At the PET-OMAD-S (machine-learned potential) level, PbGaPt6 (P4/mmm) shows an elastic constant C44 of 60.32 GPa, a Hill-averaged Poisson ratio of 0.377, a polycrystalline longitudinal sound velocity of 3.719 km/s, a shear sound speed (polycrystalline) of 1.651 km/s and a θ_D^el of 221.0 K.

At the SevenNet-0+D3(BJ) (machine-learned potential) level, Lu4P2O3 (P-6m2) shows a VRH shear modulus G of 27.61 GPa, a modulus of elasticity (Hill average) of 76.31 GPa, an elastic constant C11 of 156.7 GPa, an elastic constant C12 of 66.97 GPa, an elastic constant C13 of 79.80 GPa and an elastic constant C33 of 219.2 GPa.

At the PBE level, AgNb2LiO6 (R32) shows an electron effective mass of 0.59 m_e.

According to PBEsol, Ti3ZrHf2N6 (Cm) ((001) in-plane biaxial strain of -1%) has a mean atomic volume of 10.4 A^3/atom.

According to SevenNet-l3i5 (machine-learned potential), LaYLu2O6 (Pm) has a bulk modulus of 134 GPa.

According to PBEsol, AlFeBi2O6 (P4/mmm) has a net magnetic moment μ of 0.24 Bohr magnetons per atom.

At the PBE+D3 level, GaIn3O6 (R3) (remark: doubtful) shows a directionally averaged hole effective mass (harmonic mean) of 1.702 m_e.

According to CHGNet 0.3.0+D3(BJ) (machine-learned potential), Zn2SSe (R3m) has a mean atomic volume of 21.1 A^3/atom.